Simulation summary

At the LDA level, Bi₂MnTe₄ (space group R-3m, No. 166) (remark: doubtful: it includes the strain energy of another functional's geometry) shows a ΔHf of -0.12 eV atom⁻¹.